Calculated properties

amorphous oxide of In and Ga in the atomic ratio 1:5, Ga atom (neighbours O at 1.80, 1.83, 1.86 and 2.05 Å; nearest metal In at 3.02 Å; 2.29 Å from the defect) at an O vacancy (charge +2; the missing O was bonded to 1 In and 2 Ga; nearest metals Ga at 1.7 Å, Ga at 2.3 Å, In at 2.5 Å, Ga at 3.0 Å and Ga at 3.2 Å) / DFT (r2SCAN) (remark: not checked against measurements; a learned potential made the glass; without the cell's charged background, about 0.2 eV higher per unit of positive charge; with the core hole its sign may differ) / initial-state Ga 1s core-level binding energy shift relative to the Ga average in the defect-free film 0.16 eV / initial-state chemical shift of the Ga 1s XPS binding energy from the same atom's defect-free value 0.65 eV
amorphous Ga-Zn oxide (Ga:Zn = 5:1), Ga atom (with a share of the trapped electrons; neighbours O at 1.84, 1.86 and 1.89 Å; nearest metal Ga at 2.83 Å; 1.71 Å from the defect) at an O vacancy (charge 0; the missing O was bonded to 2 Ga and 1 Zn; nearest metals Zn at 1.6 Å, Ga at 1.7 Å, Ga at 1.7 Å, Ga at 3.2 Å and Ga at 3.7 Å) / DFT (r2SCAN) (remark: not checked against measurements; a learned potential made the glass; with the core hole its sign may differ) / initial-state Ga 1s core-level binding energy shift relative to the Ga average in the defect-free film 0.43 eV / initial-state chemical shift of the Ga 1s XPS binding energy from the same atom's defect-free value 0.37 eV
a-In–Ga–Zn–O with cation ratio In:Ga:Zn = 1:4:1, Ga atom (neighbours O at 1.82, 1.85, 1.87 and 1.90 Å; nearest metal Zn at 2.98 Å), undefected host, quenched structure no. 5 / DFT (r2SCAN) (remark: not checked against measurements; a learned potential made the glass) / initial-state Ga 1s core-level binding energy shift relative to the Ga average in the defect-free film -0.04 eV
amorphous In-Ga oxide (In:Ga = 1:2), Ga atom (bonded to 4 O; 3.50 Å from the defect) at interstitial H (charge -1; as H on metal; nearest metals Ga at 1.5 Å, In at 2.7 Å, Ga at 2.8 Å, Ga at 3.5 Å and Ga at 3.6 Å) / DFT (r2SCAN) (remark: not checked against measurements; a learned potential made the glass; usually not the lowest form at this charge; includes a lasting rearrangement of the glass; without the cell's charged background, about 0.2 eV higher per unit of positive charge; with the core hole its sign may differ) / initial-state Ga 1s core-level binding energy shift relative to the Ga average in the defect-free film -0.06 eV / initial-state chemical shift of the Ga 1s XPS binding energy from the same atom's defect-free value 0.14 eV